magnesium indium iridium oxide (MgIn2IrO6) (R3, no. 146) by r2SCAN meta-GGA => modulus of the Ir atomic spin moment with SO coupling 0.11 μ_B
gallium aluminum antimonide (GaAl4Sb5) (Imm2, no. 44) by HSE06+SOC => σ/τ at zero doping and T = 600 K 1.1e-05 ×10¹⁸ per Ω m s
Co2NiPt intermetallic (I-4m2, no. 119) by r2SCAN meta-GGA => V_zz(Ni) 0.53 ×10²¹ V/m², size of the Ni NMR quadrupolar coupling C_Q 2.07 MHz, highest nuclear quadrupole resonance frequency of nickel 1.04 MHz, V_zz(Pt) 2.49 ×10²¹ V/m², EFG asymmetry parameter η at the Pt site 0.00
YCo5 intermetallic (P6/mmm, no. 191) by r2SCAN meta-GGA => Y magnetic moment -0.23 μ_B
cesium uranium chloride (CsUCl4) (C2/c, no. 15) by r2SCAN+U shifted to the HSE06 gap => α at 589 nm (direct transitions only) 2.2 per μm
LaIn2 intermetallic (Imma, no. 74), paired In-on-La and La-on-In antisites, charge: 0 by r2SCAN meta-GGA => E_f (close antisite pair) 2.39 eV
Cu3POSe3 (Cm), interstitial H by HSE06 hybrid DFT => charge-state transition level (-/+) referenced to the VBM 0.73 eV, charge-state transition level (-/+) under the CBM 0.54 eV
SrTaO2N (Cc, no. 9) by r2SCAN meta-GGA => single-axis rms displacement u_rms (Sr, 0 K) 0.041 Å, single-axis rms displacement u_rms (Ta, 0 K) 0.026 Å, single-axis rms displacement u_rms (O, 0 K) 0.059 Å, single-axis rms displacement u_rms (N, 0 K) 0.057 Å